Formula; Method; Activation entropy at 298 K and 1 bar relative to the separated reactants on the singlet surface [J/(mol K)]; Change in zero-point energy on going from the free reactants to the singlet transition state [kJ/mol]
bimolecular gas-phase exchange B(CH3)3 + SiH2Cl2 → BCl(CH3)2 + SiH2ClCH3; ωB97X-D3(BJ); -193.9; 12.9
the gas-phase oxidative addition IrCl(CO)3 + H2 → IrH2Cl(CO)3; ωB97X-D3(BJ); -119.8; 10.6